silanol-terminated SiO2 (α-cristobalite, (101) face) with 4.9 single ≡Si–OH sites per nm², surface O atom (bonded to H and Si, and to Zr of the adsorbate; 0.1 Å above the adsorbate-free surface's top heavy atom) beside the adsorbed product of the step O-Zr(NMe2)3* + O → O-Zr(NMe2)2(NMeCH2)* + OH (earlier: Zr(NMe2)4 binds at O-H and loses NMe2 as HNMe2), at a coverage of 0.61/nm² by r²SCAN ΔSCF on r²SCAN+rVV10 geometries (remark: its lab check passed, but had no case like this; the product may have lower forms) → O 1s binding energy (referenced to the vacuum level of the adsorbate-free surface, calibrated to one measured line) 538.93 eV, EB(O 1s) − EB(substrate O 1s) 0.96 eV, O 1s BE shift from the substrate line (initial-state part only) 0.82 eV, ΔBE_final(O 1s) vs. substrate peak 0.14 eV
fluorinated monoclinic HfO2(-111) with a surface F density of 18.3 × 10¹⁴ cm⁻², O atom (bonded to C; one of 5 alike) of intact adsorbed W(CO)6, at a coverage of 0.76/nm² by r²SCAN ΔSCF on r²SCAN+rVV10 geometries (remark: its lab check passed, but had no case like this; the surface is metastable, as it has a lower form; a bond of the surface opens) → O 1s binding energy (referenced to the vacuum level of the adsorbate-free surface, calibrated to one measured line) 539.61 eV, EB(O 1s) − EB(substrate O 1s) 1.78 eV, O 1s BE shift from the substrate line (initial-state part only) 1.07 eV, ΔBE_final(O 1s) vs. substrate peak 0.71 eV